LAK on r2SCAN geometries predicts that CdTe (F-43m) with Al on 1.56% of the Cd sites (2.3×10²⁰ cm⁻³) (periodic array of neutral dopants, at the undoped r2SCAN+rVV10 lattice, no spin-orbit coupling) (remark: the same calculation in HSE06 missed its lab check) has a theoretical ΔE_g on doping (host-like band edges) of -0.025 eV. rev-vdW-DF2 predicts that the band of the C-C stretch of CH2 bonded to C and Ir (one mode per cell) at the reacting site after the step Ru(EtCp)2 → C14H17Ru* + H* (Ru(EtCp)2 dissociates at a C-H bond of an ethyl's CH3) on O/Ir(111) at θ = 1/4 ML, fcc hollow sites, (2×2) (simulation cell of 1.0 nm²) (remark: such values missed their lab check in r2SCAN+rVV10; the product may have lower forms) has a harmonic vibrational wavenumber ν̃ of 984 1/cm. harmonic transition-state theory on r2SCAN+rVV10//rev-vdW-DF2 predicts that the reaction Co(CO)3(NO)* → Co(CO)3* + NO* on Al/Co-terminated CoAl(110) precovered with 4.4 H per nm² (0.91 nm² cell) (remark: the same calculation in rev-vdW-DF2 missed its lab check on clean surfaces' barriers; the program warned about an electronic state; the slab's lower magnetic state isn't used; may be too fast, as any rise to the separated fragments isn't counted) has a log10 of the forward rate constant in s⁻¹ at 200 °C of 2.7, a log10 of the forward rate constant in s⁻¹ at 300 °C of 4.6, a log10 of the forward rate constant in s⁻¹ at 400 °C of 5.9 and a common logarithm of the reaction probability per surface collision from the gas phase at 300 °C, layer blocking not included of 0.0. PBEsol on r2SCAN geometries predicts that an additional lithium atom in the amorphous Ru₇₀Ta₃₀ matrix (initially placed in the largest voids and relaxed, averaged over sites) (remark: the same calculation in r2SCAN missed its lab check; a learned potential made the glass; single hops understate the barrier to diffusion) has an E_m of the easiest single hop of 1.21 eV. B3LYP-D4/C-PCM predicts that the aqueous cleavage of the Si-H bond of Si-H on the dimer of a nine-atom cage cut from Si(100) and capped with H (a cluster model of silicon) by acid hydrolysis with H3O⁺ (explicit solvation by 3 extra waters, 1 molar etchant, direct channel, not via an adduct) (remark: this method missed its lab check; probably too high, as the hydronium must stay beside the bond) has a free-energy increase ΔG at 25 °C between the two states identified by ωB97M-V as setting the barrier of 184.7 kJ/mol. DFT-r2SCAN gives a defect pair of an arsenic-on-boron antisite and a hydrogen interstitial defect in cubic BAs (charge +1, C3v symmetry, local vibrational mode: the highest of 2, mainly a stretch of As-H) (remark: the cell may be too small) an ω_harm of 2061 1/cm, a harmonic wavenumber for a supercell of 64 lattice sites with single-k-point sampling of 2055 1/cm and a harmonic wavenumber with deuterium substituted for the hydrogen atom of the defect of 1464 1/cm. r2SCAN+rVV10 predicts that the band of the antisymmetric N-C stretch of CH2 bonded to C and N (mixed with the rock of CH3 bonded to C; one mode per cell) at the reacting site before the step O-SiH2(NEt2)* + H2O → O-SiH2(OH)* + HNEt2 (earlier: SiH2(NEt2)2 binds at O-H and loses NEt2 as HNEt2) on a-InGaZnO₄ terminated by OH at an areal density of 6.9 nm⁻² (simulation cell of 1.2 nm²) (remark: one small patch, and a learned potential made the glass) has a mean bond length ⟨r⟩ of the stretching bonds of 1.472 angstrom, a longitudinal interatomic force constant (Cartesian IFC) of the bond of 17.4 eV/Å² and an assigned motion's contribution to the vibrational band of 44 %. r2SCAN ΔSCF on r2SCAN+rVV10 geometries gives an N atom (bonded to 2 C and Si) of intact adsorbed SiH3(NiPr2) on adsorbate-free W (110) facet (at a coverage of 0.88/nm²) (remark: not checked against measurements; partly dissociated, with a bond stretched by over 18%; at best metastable, as a reacted form is lower) a ΔBE(N 1s) vs. N bonded to 2 C and Si in SiH₃(NiPr₂)(g) (adsorbate-free surface work function added) of -0.73 eV, an initial-state part of the N 1s shift (relative to N bonded to 2 C and Si in gaseous SiH3(NiPr2), after adding the adsorbate-free surface's work function) of 1.29 eV and a final-state (screening) part of the N 1s shift (relative to N bonded to 2 C and Si in gaseous SiH3(NiPr2), after adding the adsorbate-free surface's work function) of -2.02 eV. r2SCAN+rVV10 predicts that TiBr₄ on the TiN(111) surface passivated by a complete layer of NH where the next N layer would be (undissociated, 1.08 molecules/nm²) (remark: an idealized termination) has a surface deformation energy of 0.05 eV, an E_def(adsorbate) of 0.19 eV, an interaction energy of the strained adsorbate and surface in the distortion/interaction analysis of -1.48 eV, a ΔE_c,nl on adsorption (nonlocal dispersion term) of -0.40 eV, a ΔE_ZPE on adsorption of -0.01 eV and a largest harmonic wavenumber of the adsorbed species of 375 1/cm. PBEsol on r2SCAN geometries predicts that an additional cobalt atom in the amorphous Al₃O₃N matrix (charge q = +1, average of all cells) (remark: not checked against measurements; a learned potential made the glass; a lower path may be missing) has a migration barrier over 10 Å from the lowest-energy site of 2.08 eV. harmonic transition-state theory on r2SCAN+rVV10//rev-vdW-DF2 gives the reaction cyclo[C(CH3)N(CH3)SiN(CH3)]* → SiN(C(CH3)(NCH3))(CH3)* on Ni/Si-terminated NiSi(010) (axes b < a < c) (remark: the same calculation in rev-vdW-DF2 missed its lab check on barriers) a log10 of the forward rate constant in s⁻¹ at 200 °C of 10.9, a log10 of the forward rate constant in s⁻¹ at 300 °C of 11.2, a log10 of the forward rate constant in s⁻¹ at 400 °C of 11.5 and a log10 k_r (s⁻¹) for the reverse reaction at 300 °C of 5.9. LAK on r2SCAN geometries gives an O atom (bonded to 2 Ga and 1 Zn; 3.23 Å from the defect) at interstitial H (charge +1; as a hydroxyl; nearest metals Ga at 2.4 Å, Zn at 2.6 Å, Zn at 2.7 Å, In at 2.7 Å and Ga at 3.0 Å) in In-Ga-Zn oxide (amorphous, 2:1:3 metal atomic ratio) (remark: such values missed their lab check; a learned potential made the glass) an electric quadrupole coupling constant C_Q of the O-17 nucleus of 3.43 MHz. DFT-r2SCAN gives B on Ga's site next to interstitial N in wurtzite GaN [P63mc] (charge +2, Cs symmetry, local vibrational mode: the 2nd highest of 11) a Δω_harm (¹¹B→¹⁰B at defect B) of 36.5 1/cm. HSE06 on r2SCAN geometries gives MgZnO₂ (Pmc21) with In replacing 6.25% of the Zn atoms, i.e. 1.3×10²¹ In atoms per cm³ (long-range-ordered alloy, regularly spaced neutral dopants, constrained to the pristine r2SCAN cell, no SO coupling) (remark: this method missed its lab check) a theoretical ΔE_g on doping (host-like band edges) of -0.329 eV. DFT-r2SCAN gives Si on Hf's site next to Si on Hf's site in HfSiO4 [I41/amd] (charge +3, C1 symmetry, local vibrational mode: the highest of 4 found about its light atoms, in a phonon gap) (remark: further local modes may be missing) a mode kinetic energy fraction on O at 1.60 Å from the defect Si atom (higher value of 2 such neighbors) of 0.19, a mode kinetic energy fraction on the larger contributor of 2 nearby Si atoms of 0.17, a KE(Si)/KE(mode) for one of the defect's two Si atoms of 0.12, a fraction of the mode's kinetic energy on one O atom 1.72 Å from the defect Si atom of 0.10, a mode kinetic energy fraction on the second of the defect's two Si atoms of 0.06 and a fraction of the mode's kinetic energy on one O atom 1.64 Å from the defect Si atom of 0.05. LC-ωPBE-D3(BJ)/SMD//B3LYP-D4 gives the aqueous cleavage of the Sn-O bond of Sn(OH)3-OSn(OH)3 (a cluster model of SnO2) by HF2⁻ (6 further explicit waters, etchant at 1 mol/L, a path on which the metal first binds the new group) (remark: this method missed its lab check; the metal has fewer neighbors than in many solids, so may react far more easily than its film; the metal may hold too few waters; ωB97M-V's barriers on metals are below measured ones; forms with a further bridge, which can be much lower, were left out) an effective activation Gibbs energy at 25 °C (maximum rise above the lowest preceding minimum, reactants included) of 58.9 kJ/mol and a log₁₀(k_TST/s⁻¹) per bond (25 °C, [etchant] = 1 M) of 2.5. optB86b-vdW on r2SCAN geometries gives osmium interstitial migration in NbSi₂ [P6₂22] (remark: not checked against measurements) a diffusion barrier along [001] of 1.78 eV, a barrier to long-range 3D migration of 1.89 eV and a dissolution energy of Os at the rate-limiting saddle point (reference: bulk osmium) of 4.82 eV. r2SCAN+rVV10//rev-vdW-DF2 predicts that Ni(CO)₄* → Ni(CO)₃* + CO* on CH₃CH(CH₂)CH₃-precovered (2.1 nm⁻²) Al/Ni-terminated NiAl(110) (A = 0.94 nm²) (remark: the same calculation in rev-vdW-DF2 missed its lab check on clean surfaces' barriers; no saddle, as the path falls straight to the products; the top lies below the separated reactants or products) has a peak energy of the proposed reaction pathway with respect to the gaseous reactant of -2.23 eV. rev-vdW-DF2 gives Si₂Cl₆ adsorbed on a silicon-terminated NiSi₂(111) slab precovered with 15.6 nickel atoms per nm² (A = 1.15 nm²) (remark: this method missed its lab check on clean surfaces; it binds differently on the clean surface) a shift in adsorption energy vs. the clean surface (positive if weaker) of -0.53 eV. LAK on r2SCAN geometries gives an O atom (bonded to 1 In and 2 Ga; 3.87 Å from the defect) at interstitial H (charge -1; as a hydroxyl; nearest metals Ga at 2.3 Å, Ga at 2.4 Å, Ga at 2.6 Å, Ga at 3.0 Å and In at 3.3 Å) in In-Ga-O in the amorphous phase (In:Ga at. ratio 1:2) (remark: such values missed their lab check; a learned potential made the glass; metals trap two of the electrons, and in HSE06 such forms are almost never as stable as charge +1) an electric quadrupole coupling constant C_Q of the O-17 nucleus of 4.16 MHz. rev-vdW-DF2 predicts that CH₃CC on Ru/Si-terminated RuSi(110) (CsCl type) with 14.4 Si/nm² precoverage (A = 0.97 nm²) has a shortest C-Si distance (adsorbate C, surface Si) of 1.84 angstrom, a longest C–C bond in the adsorbed species of 1.53 angstrom and an internal C-H bond length of the adsorbate of 1.10 angstrom. r2SCAN+rVV10 predicts that the band of the O-H stretch of weakly hydrogen-bonded OH bonded to two Al (the lower in wavenumber of 2 such; one mode per cell) at the reacting site before the step O-H* + O-SiMe2(NMe2)* → (O)2SiMe2* + HNMe2 (earlier: SiMe2(NMe2)2 binds at O-H and loses NMe2 as HNMe2) on hydroxylated α-Al2O3(0001), with 15.3 bridging OH per nm² (1.4 nm² cell) (remark: not checked against measurements) has an out-of-plane IR intensity per cell of 27 km/mol. r2SCAN ΔSCF predicts that an O atom (of a hydroxyl; neighbours In at 2.17 Å (which has 5 O), In at 2.26 Å (6 O), Zn at 2.26 Å (5 O); H at 0.971 Å; 0.97 Å from the defect) at interstitial H (charge +1; as a hydroxyl; nearest metals In at 2.6 Å, Zn at 2.7 Å, In at 2.8 Å, Zn at 2.9 Å and In at 3.0 Å) in In-Ga-Zn oxide (amorphous, 1:2:1 metal atomic ratio) (remark: a learned potential made the glass; without the cell's charged background, about 0.2 eV higher per unit of positive charge) has an O 1s chemical shift in binding energy, referenced to the average of all O sites in the defect-free film of 1.55 eV. DFT-HSE06 gives a palladium-for-tin substitution in rutile SnO₂ [P4₂/mnm] (spin-1/2 defect with charge -1, near-C_2h configuration) a spin population summed over all O atoms of 0.33 electrons, a spin population summed over all Pd atoms of 0.65 electrons and a spin population summed over all Sn atoms of 0.01 electrons.